Computed values

DFT (r2SCAN) gives a freestanding sheet of GeSb<sub>2</sub>Te<sub>4</sub> a harmonic mean of the directional hole effective masses of 0.252 m_e and an average two-dimensional elastic modulus E<sub>2D</sub> of 93.88 N/m.

DFT (LDA) gives trigonal ordered MoS<sub>0.5</sub>Se<sub>1.5</sub> (P3m1, #156) ((0001) in-plane biaxial strain of +1%) a harmonic mean of the directional hole effective masses of 0.867 m_e, an E<sub>strain</sub> of 2.984 meV/atom and an average in-plane normal stress (+ tensile, − compressive) of 2.459 GPa.

DFT-PBE gives gamma-WO<sub>3</sub> (+0.8% strain applied along the [001] axis) (remark: doubtful: the cells may differ in a second way, such as a distortion that only some of them made, so their differences needn't come from the stated change) a harmonic mean of the directional hole effective masses of 1.642 m_e, an E<sub>strain</sub> of 0.290 meV/atom and a uniaxial stress σ (positive in tension) of 0.966 GPa.

PBE+D3(BJ) gives Al5PAs2Sb2 (Cm) (-2.4% uniaxial strain along [001]) a harmonic mean of the directional hole effective masses of 0.333 m_e.

DFT (LDA) gives orthorhombic KO<sub>3</sub>Cl (Pnma, #62) (shear strain of +6.75% between the [001] and [100] directions) (remark: doubtful) a harmonic mean of the directional hole effective masses of 7.664 m_e.

DFT-PBE gives monoclinic HfZrSiGeO<sub>8</sub> (Cm, #8) a harmonic mean of the directional hole effective masses of 4.603 m_e.

DFT-PBEsol predicts that tetragonal CsKAgScCl<sub>6</sub> (P4/nmm, #129) has a harmonic mean of the directional hole effective masses of 0.837 m_e.

DFT-PBE gives rhombohedral ScBiFe<sub>2</sub>O<sub>6</sub> (R3, #146) (remark: doubtful) a harmonic mean of the directional hole effective masses of 1.760 m_e.